Within LAK, Hf6C5 (space group C2/m) (remark: doubtful: it includes the strain energy of another functional's geometry) is found to have a formation energy per atom of -1.03 eV atom⁻¹.

ScAl2BN4 (space group P3m1) was studied in LDA (remark: doubtful: it includes the strain energy of another functional's geometry), where its formation energy per atom equals -1.08 eV atom⁻¹.